Compound	Space group	Theory	Remark	Maximum magnetic moment on an individual atom [μB]	Saturation magnetization [T]	Modulus of the electron spin polarization P(E_F) [%]
Zr6FeTe2	P-62m	r²SCAN	the magnetic order is undecided	1.81	0.08	7